At the PBE level, TiZrO4 [I41/amd] (+1.5% biaxial strain parallel to (100)) shows an average volume per atom of 13 Å^3/atom.
According to MACE-MPA-0+D3(BJ) (machine-learned potential), Ga2Tl2SSe3 [P3m1] (external pressure of 1.5 GPa) has an average volume per atom of 25 Å^3/atom.